Simulation summary

According to HSE06, a dangling bond on twofold Si-coordinated N with F added near the Si₃N₄/Si(001) interface (distance from interface 2 into the amorphous Si₃N₄: 1.4 Å) (remark: one site in one model; the site was built around H, so may be tight; a lower structure may be missing; not checked against measurements) has a fluorine binding energy relative to the interstitial 4.5 Å inside amorphous Si₃N₄, with the Fermi level at the silicon valence band maximum (positive if bound) of -0.38 eV, a F binding energy, EF at the center of the Si band gap, reference interstitial F 4.5 Å into amorphous Si₃N₄, positive when bound of -1.51 eV and a F binding energy (positive if bound) relative to interstitial F 4.5 Å into amorphous Si₃N₄, Fermi level at the CBM of Si of -2.64 eV.